1. H-terminated Si(110) except at the reaction site, reaction Sb(CH3)3(g) → Sb(CH3)2* + CH3* (dissociative adsorption) at two bonded surface atoms (bare Si and bare Si), 1.25 nm² cell: HSE06-D3(BJ)//r²SCAN+rVV10 (remark: not checked against measurements) adsorption energy before reaction (negative if bound) -1.58 eV, reaction energy relative to the separated reactants -2.86 eV
2. NH₂-terminated α-cristobalite SiO₂(101) (4.9 groups per nm²), reaction N-H* + InMe3 → N-InMe2* + CH4 (first ligand exchange), 1.63 nm² cell: HSE06-D3(BJ)//r²SCAN+rVV10 (remark: not checked against measurements; the surface is metastable, as it has a lower form) reactant adsorption energy (negative if bound) -1.18 eV, energy of the separated products relative to the separated reactants -1.17 eV, overall reaction energy at the most favourable site found (isolated reactants → isolated products) -1.38 eV, energy of the adsorbed products relative to the separated reactants, prior to desorption -1.40 eV, ΔE for desorption of the volatile product 0.23 eV